* FeMnNi2 (P4/mmm, tetragonal): PBEsol+DMFT highest long-lived on-site d-electron moment in the paramagnetic (PM) phase 3.252 μ_B, largest unscreened (instantaneous) d-shell local moment 3.486 μ_B
* Fe2Nb4NiPtSn4 (I-4, tetragonal): DFT (PBEsol) polycrystalline longitudinal elastic wave velocity v_l 5.361 km/s, shear sound speed (polycrystalline) 2.817 km/s, Debye temperature from elastic constants 358.2 K
* GeO3Zn (Pnma, orthorhombic), Pb_Ge, 1 out of 8: TM (remark: doubtful: it includes the strain energy of another functional's geometry) energy of substitution 3.4 eV
* Bi3La8SeTe4 (R-3m, rhombohedral), Mo_Bi, 1 out of 6: PET-OMat-S (machine-learned potential) energy of substitution 3.9 eV
* Pd4Sb2Y (P42/mnm, tetragonal): DFT (PBEsol) average volume per atom 19 Å³ per atom
* YAgSSe (P21), (001) surface, 13.0 Å film: N12-SX (remark: doubtful: it includes the strain energy of another functional's geometry) surface energy per unit area 0.4 J/m2
* FeMn2Ni8Pt (Cm, monoclinic): r2SCAN+rVV10 (remark: doubtful: it includes the strain energy of another functional's geometry) E_form -0.2 eV per atom
* Cd3S2Te2Zn (Pm, monoclinic), neutral Va_Cd (site 1 of 3), 32-atom simulation cell, with respect to the elemental phases: MACE-MPA-0+D3(BJ) (machine-learned potential) formation energy 2.1 eV
* ordered Sn0.3125Ge0.375Si0.3125 (P3m1, trigonal), neutral Va_Ge (site 1 of 6), 64-atom simulation cell, with respect to the elemental phases: HSE06 hybrid DFT (remark: doubtful: it includes the strain energy of another functional's geometry) formation energy 3.6 eV
* Hf3Zr2S8Te2 (Cm), sheet, 1 layer: optPBE-vdW (remark: doubtful: the gap is so narrow that the bands may be crossed or inverted) calculated direct gap E_g,dir 0.201 eV
* Al5Co4Ir(010) slab (Cmmm, orthorhombic), 10.1 Å slab: r2SCAN meta-GGA ⟨d_NN⟩ 2.435 Å, film thickness measured between the outermost atomic centers 8.252 Å, shortest interatomic distance 2.359 Å
* La2RuZn4 (P4/nmm, tetragonal): r2SCAN meta-GGA calculated E_gap 0.0 eV
* AlAsInSb(11-20) slab (P3m1, trigonal), 10.8 Å slab: CHGNet 0.3.0 (machine-learned potential) surface energy per unit area 0.2 J/m2
* CoFe6, (11-20) thin film, t_film ≈ 10 Å, surface ∥ parent {321}_cubic: HSE12s calculated E_gap 0.0 eV
* Hf3CuC (Cmcm): BEEF-vdW electronic density of states near the Fermi level (within about 0.2 eV) 0.465 states/eV per atom
* SnGe3Te4 (Pm), neutral Ge-on-Te antisite (site 3 of 4), 32-atom cell, from the pure elements: HSE06 hybrid DFT (remark: doubtful: it includes the strain energy of another functional's geometry) formation energy 1.8 eV
* SrAg2Zn (R-3m), (11-20) surface, 6.8 Å film: r2SCAN meta-GGA ⟨d_NN⟩ 2.810 Å, film thickness measured between the outermost atomic centers 4.504 Å, shortest interatomic distance 2.650 Å
* WMn2Al (Fm-3m), (110) surface, 8.3 Å film: r2SCAN meta-GGA (remark: doubtful: it includes the strain energy of another functional's geometry) surface energy per unit area 1.8 J/m2
* C2SiTa (P-4m2, tetragonal): DFT (PBEsol) electronic density of states near the Fermi level (within about 0.4 eV) 0.277 states/eV per atom
* Ge2Y3(100) slab (P4/mbm, tetragonal), 7.5 Å slab: r2SCAN meta-GGA ⟨d_NN⟩ 2.748 Å, film thickness measured between the outermost atomic centers 6.074 Å, shortest interatomic distance 2.548 Å
* AsAu2Ba2BiPt2Sb2 (Pm, monoclinic): PET-OMat-S (machine-learned potential) average volume per atom 26 Å³ per atom
* FeLa2LiO6 (R-3, rhombohedral), Au_Li, 1 out of 4: r2SCAN meta-GGA (remark: not the ground state) lattice constant a 5.554 Å, lattice parameter c 13.21 Å, average distance from the dopant site to its 6 nearest neighbors 2.001 Å, ΔV/V (per-atom volumes) 4.913 %
* Ge2MoSi6W3 (C2/m, monoclinic), As_Si (next to 3 Mo, 5 Si and 2 W), 1 out of 18: OFR2 electronic density of states near the Fermi level (within about 0.4 eV) 0.169 states/eV per atom
* Ge5Si4Sn3 (Cm, monoclinic), neutral Va_Si (next to 3 Ge and 1 Si), 36-atom simulation cell, with respect to the elemental phases: DFT (PBEsol) (remark: doubtful) formation energy 0.9 eV